First-principles data

Within rev-vdW-DF2, the reaction Ti(N(CH3)2)4* → Ti(CH3NCH2)(N(CH3)2)3* + H* on Si-terminated C54-TiSi2(111) precovered with 8.8 Cl per nm² (lateral cell area: 1.82 nm²) (remark: the layer has a lower arrangement that the search missed; the surface itself rearranges; the layer rearranges into a higher form than its reference, and a lower one may exist; may include a further rebuilding of the surface) is found to have a length of the breaking C-H bond in the transition state of 1.67 Å, a magnitude of the TS imaginary frequency with the slab atoms held fixed of 604 cm-1, a transition-state net Bader charge of the adsorbate of -0.46 e and a zero-point energy correction to the forward activation energy of -0.02 eV.
Within rev-vdW-DF2, the reaction CH3OH* → CH2OH* + H* on Ir(211) precovered with 1.6 (EtCp) per nm² (1.82 nm² cell) (remark: the barrier may be too high, as the path starts above the reactants' lowest state) is found to have a length of the breaking C-H bond in the transition state of 1.45 Å, a magnitude of the TS imaginary frequency with the slab atoms held fixed of 722 cm-1, a transition-state net Bader charge of the adsorbate of 0.01 e and a zero-point energy correction to the forward activation energy of -0.15 eV.
the loss of one H atom from adsorbed CHNCH to the Pt(111) surface, leaving CHNC* and H* was studied in rev-vdW-DF2, where its length of the breaking C-H bond in the transition state equals 1.49 Å, its magnitude of the TS imaginary frequency with the slab atoms held fixed equals 761 cm-1, its transition-state net Bader charge of the adsorbate equals -0.14 e and its zero-point energy correction to the forward activation energy equals -0.17 eV.
the decomposition of chemisorbed or physisorbed CH₂CH₂NH₂ to surface-bound CHCH₂NH₂ and H on Co/Si-terminated CoSi₂(110) was studied in rev-vdW-DF2, where its length of the breaking C-H bond in the transition state equals 1.79 Å, its magnitude of the TS imaginary frequency with the slab atoms held fixed equals 657 cm-1, its transition-state net Bader charge of the adsorbate equals -0.74 e and its zero-point energy correction to the forward activation energy equals -0.15 eV.
Within rev-vdW-DF2, the reaction Ru(tmm)(CO)3* → Ru(CH2C(CH)CH2)(CO)3* + H* on Ru(10-15) precovered with 8.9 CO per nm² (1.69 nm² cell, tmm: trimethylenemethane) is found to have a length of the breaking C-H bond in the transition state of 1.71 Å, a magnitude of the TS imaginary frequency with the slab atoms held fixed of 680 cm-1, a transition-state net Bader charge of the adsorbate of -0.70 e and a zero-point energy correction to the forward activation energy of -0.14 eV.
the dissociation of adsorbed Rh(acac)3 into adsorbed Rh(CH₃C(O)CHC(CH₂)O)(acac)2 and adsorbed H on Rh(100) (acac: acetylacetonate) was studied in rev-vdW-DF2, where its length of the breaking C-H bond in the transition state equals 1.50 Å, its magnitude of the TS imaginary frequency with the slab atoms held fixed equals 851 cm-1, its transition-state net Bader charge of the adsorbate equals -0.54 e and its zero-point energy correction to the forward activation energy equals -0.14 eV.
Within rev-vdW-DF2, the reaction Ti(CH3CH(CH3)O)* → Ti(CH3C(CH3)O)* + H* on Si/Ti-terminated Ti5Si3(0001) (remark: the program warned about an electronic state) is found to have a length of the breaking C-H bond in the transition state of 1.50 Å, a magnitude of the TS imaginary frequency with the slab atoms held fixed of 916 cm-1, a transition-state net Bader charge of the adsorbate of 0.13 e and a zero-point energy correction to the forward activation energy of -0.17 eV.
Ni(iPr-amd)2* -> Ni(CH₃CH(CH₂)NC(CH₃)NCH(CH₃)CH₃)(iPr-amd)* + H* on NiAl(110) (Al/Ni termination) precovered with 3.0 C₂H₅ per nm² (1.64 nm² cell, iPr-amd: N,N'-diisopropylacetamidinate) was studied in rev-vdW-DF2 (remark: the surface itself rearranges), where its length of the breaking C-H bond in the transition state equals 1.52 Å, its magnitude of the TS imaginary frequency with the slab atoms held fixed equals 1035 cm-1, its transition-state net Bader charge of the adsorbate equals -0.54 e and its zero-point energy correction to the forward activation energy equals -0.14 eV.
CH₃CNCH₃* → CH₃NCCH₂* + H* on Al/Cu-terminated η2-CuAl(001) (axes b < c < a) was studied in rev-vdW-DF2, where its length of the breaking C-H bond in the transition state equals 1.73 Å, its magnitude of the TS imaginary frequency with the slab atoms held fixed equals 736 cm-1, its transition-state net Bader charge of the adsorbate equals -1.64 e and its zero-point energy correction to the forward activation energy equals -0.18 eV.
Within rev-vdW-DF2, CH₂* ⟶ CH* + H* on a 7.6 nm⁻² Si-precovered, Si-terminated IrSi(011) surface (b < a < c) (lateral cell area: 1.57 nm²) is found to have a length of the breaking C-H bond in the transition state of 1.77 Å, a magnitude of the TS imaginary frequency with the slab atoms held fixed of 767 cm-1, a transition-state net Bader charge of the adsorbate of -1.93 e and a zero-point energy correction to the forward activation energy of -0.14 eV.
Within rev-vdW-DF2, the reaction CH* → C* + H* on Sc/Si-terminated ScSi(010) (axes c < a < b) is found to have a length of the breaking C-H bond in the transition state of 1.84 Å, a magnitude of the TS imaginary frequency with the slab atoms held fixed of 817 cm-1, a transition-state net Bader charge of the adsorbate of -2.27 e and a zero-point energy correction to the forward activation energy of -0.12 eV.
the loss of one H atom from adsorbed CH₃NC(CH₃)NCH to the Co(0001) surface, leaving CH₃NC(CH₃)NC* and H* was studied in rev-vdW-DF2, where its length of the breaking C-H bond in the transition state equals 1.62 Å, its magnitude of the TS imaginary frequency with the slab atoms held fixed equals 752 cm-1, its transition-state net Bader charge of the adsorbate equals -1.04 e and its zero-point energy correction to the forward activation energy equals -0.18 eV.
Within rev-vdW-DF2, the reaction (Cp)* → cyclo[CCHCHCHCH]* + H* on Co/Si-terminated CoSi(100) precovered with 15.4 Si per nm² (lateral cell area: 1.17 nm²) (remark: the surface itself rearranges; the layer rearranges into a higher form than its reference, and a lower one may exist) is found to have a length of the breaking C-H bond in the transition state of 1.56 Å, a magnitude of the TS imaginary frequency with the slab atoms held fixed of 1147 cm-1, a transition-state net Bader charge of the adsorbate of -1.26 e and a zero-point energy correction to the forward activation energy of -0.19 eV.
the dissociation of adsorbed Rh(CH₂CHCH₂)(CO)₂ into adsorbed Rh(CH₂CHCH)(CO)₂ and H on Al/Rh-terminated RhAl(110) at a preadsorbed Rh coverage of 15.8 nm⁻² (lateral cell area: 1.01 nm²) was studied in rev-vdW-DF2, where its length of the breaking C-H bond in the transition state equals 1.56 Å, its magnitude of the TS imaginary frequency with the slab atoms held fixed equals 752 cm-1, its transition-state net Bader charge of the adsorbate equals -0.50 e and its zero-point energy correction to the forward activation energy equals -0.20 eV.